DFT results

* Ge2Sb2Se5 in P3m1, No. 156: revTPSS (remark: doubtful: it includes the strain energy of another functional's geometry) total energy minus that of the P-3m1 configuration in which 29% of pairs are unlike 48.37 meV atom⁻¹